According to PBE0-D3(BJ)//ωB97X-D3(BJ), the abstraction reaction WO2Cl2 + H → WO2Cl + HCl in the gas phase (remark: the same calculation in ωB97M-V missed its lab check on transition metals' reaction enthalpies; strong spin-orbit coupling is left out) has a reaction enthalpy ΔH_r (298 K) of 21.8 kJ/mol.
According to r2SCAN+rVV10, hydroxylated monoclinic HfO2(-111), with 2.3 terminal OH and 2.3 bridging OH per nm², after replacing 0.8 OH per nm² by Br (1.31 nm² slab cell) has an avg. Bader partial charge prior to modification, surface Hf binding 1 added Br of 2.72 e, a final-state mean Bader charge of surface hafnium bonded to 1 added Br of 2.67 e, a d_bb(Hf–O), mean over intact back bonds, before modification, surface Hf bonded to 1 added Br of 2.174 angstrom and a d_bb(Hf–O), mean over intact back bonds, after modification, surface Hf bonded to 1 added Br of 2.142 angstrom.
According to r2SCAN, an In atom (neighbours O at 2.08, 2.12, 2.17 and 2.42 Å; H at 1.73 Å; nearest metal Zn at 3.05 Å; 1.73 Å from the defect) at an O vacancy holding two H (charge 0; as two H on metals; the missing O was bonded to 3 In and 1 Zn; nearest metals In at 2.1 Å, Zn at 2.3 Å, In at 2.5 Å, In at 2.6 Å and Zn at 3.4 Å) in amorphous oxide with a metal composition of In:Ga:Zn = 1:1:2 (remark: not checked against measurements; a learned potential made the glass; includes a lasting rearrangement of the glass; with the core hole its sign may differ) has a ΔE_B(In 1s, initial state) with respect to the pristine-film In average of 0.47 eV and a defect-induced initial-state shift in the In 1s binding energy of the same atom of 0.07 eV.
According to PW6B95-D3(BJ)//ωB97X-D3(BJ), the gas-phase reaction CH3C(O)OH + cyclo[OSiH2OSiH2] → CH3C(O)OSiH2OSiH2OH (second reactant: a molecular model of a siloxane ring of two Si; surface modeled: silica) (remark: not checked against measurements) has a 298 K activation enthalpy for the singlet channel measured from the separated-reactant asymptote of -30.1 kJ/mol.
At the r2SCAN+rVV10 with HSE06 band edges level, interstitial Si in 3R-MoS2 in R3m (remark: a further charge may be stable; a lower state may be missing) shows a highest stable charge q of 2 e and a lowest stable charge state of 0.00 e.
According to LDA, rutile-phase TiO2 containing 2 Sc and 1 W in place of Ti atoms per 8 formula units (most stable configuration found, fully relaxed cell, orthorhombic Imm2, parent rutile axes with a ≤ b, monodomain, constant strain, T = 0 K) (remark: the same calculation in r2SCAN+rVV10 missed its lab check; the cell is polar, so this may be a frozen ferroelectric's response; undoped rutile TiO2 comes out much too soft) has a lowest principal static k-value of 34.8, a middle eigenvalue of the static dielectric tensor of 87.3 and a highest principal value of the static permittivity tensor of 103.
At the transition-state theory on rev-vdW-DF2//r2SCAN+rVV10 level, the reaction [C4H9S]* + Ru(dmbd)(CO)3 → [C4H9S]Ru(dmbd)(CO)2* + CO (Ru(dmbd)(CO)3 = tricarbonyl(2,3-dimethylbutadiene)ruthenium) at a full inhibitor layer of butanethiol (bound by BuSH → C4H9S* + ½ H2; 5.6 per nm²) on clean (100)-oriented TiN surface (1.78 nm² supercell, gas pressure 10 Pa) (remark: not checked against measurements; from a constrained structure, not a true saddle; its electronic state is in doubt; the final products' energy is unknown; the reference layer relaxed to a lower form; with estimated vibrations) shows a lg(r_net / s⁻¹) per site, competing pathways excluded, T = 150 °C of -64.7, a lg(r_net / s⁻¹) per site, competing pathways excluded, T = 250 °C of -53.0 and a lg(r_net / s⁻¹) per site, competing pathways excluded, T = 350 °C of -45.0.
At the transition-state theory on r2SCAN+rVV10 level, the reaction SiH2I2(g) → SiH2I* + I* (dissociative adsorption) at two bonded surface atoms (bare Ge and bare Ge) on hydrogen-passivated germanium (110) surface outside the reaction site (in-plane supercell area 1.36 nm²) (remark: this method missed its lab check on barriers) shows a log10(rate/s⁻¹) per free site from the gas at 1 Torr, 300 °C of 3.1, a log10(rate/s⁻¹) per free site from the gas at 1 Torr, 400 °C of 2.6, a log10(rate/s⁻¹) per free site from the gas at 1 Torr, 500 °C of 2.3, a log10[k(300 °C)/s⁻¹], starting from the adsorbed state of 10.8, a log10[k(400 °C)/s⁻¹], starting from the adsorbed state of 10.9 and a log10[k(500 °C)/s⁻¹], starting from the adsorbed state of 11.1.
At the HSE06-D3(BJ)//r2SCAN+rVV10 level, the reaction SiH3CH3(g) + H* → SiH2CH3* + H2(g) (exchange with a surface group; the two bonds swap partners) at a surface Si atom on H-covered Si(001)-2×1 (2.36 nm² cell) (remark: its k-points omit Γ, so the gap may be too wide) shows a calculated E_LUMO − E_HOMO of the thin slab before the step (surface states counted) of 2.41 eV, a vacuum-referenced highest occupied level of the unreacted slab of -5.63 eV, an energy of the slab's lowest unoccupied state relative to the vacuum level before reaction of -3.22 eV, a calculated band gap of the thin slab at the transition state (surface states included) of 2.36 eV, a calculated gap between the highest occupied and lowest unoccupied levels of the reacted thin slab (surface states included, any gaseous product removed) of 2.40 eV and a top of the slab's occupied states referenced to vacuum after the step once any gaseous product has left of -5.56 eV.
At the r2SCAN+rVV10 level, H2 adsorption on fluorinated rutile-phase TiO2(110) (5.2 F_t and 5.2 F_br per nm²) (molecular adsorption, coverage 0.87 nm⁻²) (remark: the surface is metastable, as it has a lower form) shows a surface deformation energy of 0.00 eV, an energy cost of distorting the adsorbate from its free geometry to its adsorbed geometry of 0.00 eV, an adsorbate-surface interaction energy E_int at the adsorbed geometry of -0.06 eV, a nonlocal dispersion contribution to the adsorption energy of -0.04 eV, a zero-point energy change upon adsorption (ΔZPE) of 0.04 eV and a highest-frequency harmonic mode of the adsorbate of 4403 1/cm.
According to PBEsol ΔSCF on r2SCAN+rVV10 geometries, an O atom (bonded to H and C; donating an H bond to N) of intact adsorbed acetic acid on AlN(10-10) (clean surface) (coverage = 1.08/nm2) (remark: its lab check passed, but had no case like this; at best metastable, as a reacted form is lower) has a BE(O 1s) relative to E_vac of the surface prior to adsorption (single-line experimental calibration) of 536.37 eV.
According to r2SCAN, an In atom (with a share of the trapped electrons; neighbours O at 2.12, 2.12, 2.16 and 2.50 Å; nearest metal Zn at 2.69 Å; 1.7 Å from the defect) at an O vacancy holding one H (charge -1; as H on metal; the missing O was bonded to 2 In and 2 Zn; nearest metals In at 1.7 Å, Zn at 1.8 Å, In at 2.1 Å, Zn at 2.3 Å and Ga at 3.4 Å) in amorphous InGaZnO4 of low density (5.24 g/cm³) (remark: not checked against measurements; a learned potential made the glass; it may ionize in a larger cell; metals trap two of the electrons, and in HSE06 such forms are almost never as stable as charge +1; without the cell's charged background, about 0.2 eV higher per unit of positive charge; with the core hole its sign may differ) has a ΔE_B(In 1s, initial state) with respect to the pristine-film In average of -0.23 eV and a defect-induced initial-state shift in the In 1s binding energy of the same atom of 0.13 eV.
According to r2SCAN, a defect pair of substitutional B on the Mg site and a H interstitial (B_{Mg}–H_{i}) in rock-salt MgO (charge +2, Cs symmetry, local vibrational mode: the 2nd highest of 7, mainly a stretch of O-B) has a proportion of the vibrational mode's kinetic energy localised on the boron of the defect of 0.72, a fraction of the mode's kinetic energy on an O atom 1.40 Å from the defect's B (largest fraction among 3 such atoms) of 0.15, a kinetic energy distribution (KED) fraction for the 2nd most contributing of 3 O atoms located 1.40 Å from the defect B of 0.03, a proportion of the vibrational mode's kinetic energy localised on the hydrogen of the defect of 0.03, a fractional contribution to the mode's kinetic energy from the 3rd largest contributor of 3 oxygen atoms 1.40 Å from the defect's boron of 0.03 and an angle between ⟨111⟩ and the displacement of the defect B atom of 24 °.
At the r2SCAN+rVV10//rev-vdW-DF2 level, MoO2Br2 on Mo(110) with 10.7 preadsorbed NH per nm² (slab cell with a surface area of 1.12 nm²) (remark: the same calculation in rev-vdW-DF2 missed its lab check on clean surfaces; the layer rearranges into a higher form than its reference, and a lower one may exist) shows a binding energy to the surface (negative if bound) of -3.27 eV.
At the PBE0-D3(BJ) on r2SCAN+rVV10 geometries level, the reaction Si-C + H2 → Si-H + H-C of one molecule with one Si-C bond in a-SiCN:H (39 at.% H, Si36N22C28H54) (one bond of length 1.89 Å, chosen for low product energy, between the attacked Si (bound to 1 H, 1 N and 2 C) and the departing C (bound to 1 H and 3 Si, at 90°, 110° and 146° to the bond)) (remark: the same calculation in r2SCAN+rVV10 missed its lab check on reaction energies; the glass is a bond-switching model) shows a ΔE_r with respect to the isolated gas molecule and the empty glass host (exothermic if < 0) of -1.18 eV.
At the r2SCAN+rVV10 level, an α-In2Se3-type monolayer of Ga2Se3 at the transition state of uniform reversal with its dipole opposite to the polar form's (the polar form is taken with its fourfold metal below and sixfold above, in an applied vertical field D/ε0, positive upward, atoms held fixed) (remark: not checked against measurements) shows an energy at -2 V/nm minus that of the polar form in the same field of 67.34 meV per 5-atom cell, an energy at -1 V/nm minus that of the polar form in the same field of 54.74 meV per 5-atom cell, an energy at -0.4 V/nm minus that of the polar form in the same field of 47.17 meV per 5-atom cell, an energy at 0 V/nm minus that of the polar form in the same field of 42.11 meV per 5-atom cell, an energy at 0.4 V/nm minus that of the polar form in the same field of 37.05 meV per 5-atom cell and an energy at 1 V/nm minus that of the polar form in the same field of 29.45 meV per 5-atom cell.
According to r2SCAN, w-AlN:(Ti,C) with Ti substituting 8.33% of cations and C substituting 8.33% of anions (0 GPa, Al44Ti4C4N44 quasirandom supercell, single configuration, one polar domain) (remark: not checked against measurements) has an elastic stiffness coefficient c11 (Voigt notation) of 384 GPa, an elastic stiffness coefficient c12 (Voigt notation) of 142 GPa, an elastic stiffness coefficient c13 (Voigt notation) of 115 GPa, an elastic stiffness coefficient c33 (Voigt notation) of 331 GPa and an elastic stiffness coefficient c44 (Voigt notation) of 118 GPa.
At the LAK on r2SCAN geometries level, heavily indium-doped Si3Ge (P-4m2) with 4.17% silicon-site substitution (1.5×10²¹ cm⁻³) (ordered alloy, periodic array of neutral dopants, site beside 2 Si and 2 Ge, at the undoped r2SCAN lattice, site symmetry mm2, no spin-orbit coupling) (remark: not checked against measurements; another form is close in energy, and other methods may prefer it) shows an E_VBM − E_F of the pure host at equal hole concentration with a homogeneous compensating background charge of 0.420 eV.
According to ωB97M-V//ωB97X-D3(BJ), gaseous SiF2(OH)2 (name: difluorodihydroxysilane) has a proportion of O 2p character in the vertically ionised molecular orbital of 90 %, a proportion of F 2p character in the vertically ionised molecular orbital of 9 % and an rms radius of the hole orbital for vertical ionization of 1.6 angstrom.
According to PW6B95-D3(BJ)//ωB97X-D3(BJ), the gas-phase ligand exchange Cu(Me-amd) + Zn(C2H5)2 → Cu(C2H5) + Zn(Me-amd)(C2H5) (Me-amd: N,N'-dimethylacetamidinate) (remark: not checked against measurements) has a reaction enthalpy ΔH_r (298 K) of -35.3 kJ/mol.
According to RPBE//rev-vdW-DF2, the reaction 10 NiAl(s) + [Al(N(CH3)2)3]2(g) → 2 Ni5Al3(s) + 6 AlN(s) + 3 C(s) + 9 CH4(g) (remark: this method missed its lab check, putting depositions too far uphill) has a reaction energy from total electronic energies of -13.90 eV, a free energy change of the reaction at 200 °C, 1 bar of each gas of -19.09 eV, a free energy change of the reaction at 300 °C, 1 bar of each gas of -20.00 eV and a free energy change of the reaction at 400 °C, 1 bar of each gas of -20.90 eV.
At the HSE06 level, a near-interfacial Si DB (three back bonds to O) with added Cl in a stack of SiO2 on {0001}-oriented 4H-SiC (4.6 Å into the amorphous SiO2 from interface 1, the Si face (0001) of 4H-SiC against SiO2) (remark: one site in one model; shallow levels aren't counted; a lower structure may be missing) shows an equilibrium defect charge for any Fermi-level position in the band gap of 4H-SiC of 0.00 e.
At the r2SCAN ΔSCF on r2SCAN+rVV10 geometries level, a C atom (in C9H17N2O3Zr; bonded to H, 2 C and Zr; one of 5 alike) of the adsorbed product of the step O-Zr(C5H5)(NMe2)2* + O3 → O-Zr(C5H5)(NMe2)(NMeCH2-OOOH)* (earlier: ZrCp(NMe2)3 binds at O-H and loses NMe2 as HNMe2) on α-cristobalite SiO2(101) with 4.9 Q³ silanols/nm² (coverage = 0.61/nm2) (remark: not checked against measurements; the product may have lower forms) shows a core-level C 1s binding-energy shift (relative to C bonded to H, 2 C and Zr in gaseous ZrCp(NMe2)3) of 0.64 eV, an initial-state part of the C 1s shift (relative to C bonded to H, 2 C and Zr in gaseous ZrCp(NMe2)3) of 1.11 eV and a final-state (screening) part of the C 1s shift (relative to C bonded to H, 2 C and Zr in gaseous ZrCp(NMe2)3) of -0.47 eV.
According to RPBE on rescaled r2SCAN geometries, a free-standing 0.86 nm diameter [111] nanowire of W in Im-3m (10 atoms per repeat, 300 K, current along the wire) (remark: not checked against measurements) has a conductance in the ballistic limit of 10.7 G₀, a ballistic conductance per unit area of 1.41 ×10¹⁵ S/m², a bulk-normalized ballistic conductance per area of 1.63 and an electrical conductivity normalized to the bulk value for the same constant relaxation time of 0.906.